First-principles data

KAgThS<sub>3</sub> (Cmcm) was studied in hybrid DFT (HSE06), where its calculated direct gap E<sub>g</sub>^dir equals 3.42 eV. Within DFT (r2SCAN), BaYCuSe<sub>3</sub> (Cmcm) is found to have a reaction energy ΔE<sub>rxn</sub> for decomposition releasing Se(s) of 1.21 eV per Se atom and a mass fraction released as Se in the first step of 7.5 %. Within r²SCAN+rVV10, WOCl<sub>3</sub> (P4<sub>2</sub>/mnm) (treated as non-magnetic) is found to have a ρ<sub>calc</sub> of 4.70 g/cc and a crystal binding energy relative to isolated atoms of 4.52 eV per atom. BPO4 (Cc) was studied in hybrid DFT (HSE06), where its calculated E<sub>g</sub> equals 9.16 eV.